According to DFT (r2SCAN), WPt6Cu5 [Cmmm] has a real dielectric function ε1(633 nm) of -6.3 and an imaginary dielectric function ε2(633 nm) of 35.